According to TM, IrAuF6 (space group R-3) (remark: doubtful: it includes the strain energy of another functional's geometry) has a ΔH_f of -1.21 eV per atom.
At the DFT (PBEsol) level, RaIrNiSe6 (space group P-6m2) shows an average volume per atom of 25.4 A^3/atom.
According to r2SCAN+D3(BJ), W3MoS2Se4Te2 (space group P3m1) has a ΔH_f of -0.56 eV per atom.
At the DFT (PBEsol) level, MnNi2Co3 (space group C2/m) shows a lowest Γ-point phonon frequency excluding acoustic modes (imaginary reported as negative) of 172.2 cm^-1.
At the r2SCAN+D3(BJ) level, C5H5N3O (space group P-1) (at 6 GPa) (remark: without LO-TO splitting) shows a maximum zone-center phonon frequency (no LO-TO splitting) of 3568 cm^-1.
At the DFT (PBEsol) level, ZrNb2MoB4 (space group R-3m) (cell parameters taken from ZrNb2MoC4) shows a near-Fermi-level density of states (DOS, window half-width ≈ 0.2 eV) of 0.244 states/eV per atom.
At the r2SCAN+rVV10 level, Mo2TiS6 (space group P-31m) shows an average volume per atom of 18.1 A^3/atom.
According to HSE06 hybrid DFT, Sr2AgAuBi2 (space group P-4m2) has a near-Fermi-level density of states (DOS, window half-width ≈ 0.2 eV) of 0.021 states/eV per atom, a G_H of 18.58 GPa, a Young's modulus (Voigt–Reuss–Hill average) of 48.87 GPa, an elastic constant C11 of 68.32 GPa, an elastic constant C12 of 35.55 GPa and an elastic constant C13 of 28.73 GPa.
According to optB88-vdW, CsCaSbCl6 (space group P312) ((0001) in-plane biaxial strain of -0.5%) has a total energy per atom referenced to zero strain of 0.128 meV per atom and a direction-averaged in-plane stress σ_ip (positive for tension) of -0.115 GPa.
At the LAK level, Cs4Mg2SnSi (space group Amm2) shows an average volume per atom of 45.8 A^3/atom.
According to HSE12s, Co5Al6 (space group Immm) (+1.6% [100] uniaxial strain, lateral dimensions fixed) has a theoretical VBM–CBM gap of 0.00 eV.
At the DFT (PBEsol) level, Co2Au2GaSb (space group P-6m2) shows a near-Fermi-level density of states (DOS, window half-width ≈ 0.2 eV) of 0.780 states/eV per atom.